When ScSeS [#2] is calculated with GGA-PBEsol, the hole mass (harmonic mean over directions) is 0.230 m_e, the shear modulus (Hill average) is 33.97 GPa, the Young's modulus (Hill average) is 85.71 GPa, the Poisson's ratio (Hill average) is 0.261 and the longitudinal speed of sound in a polycrystal is 4.987 km/s.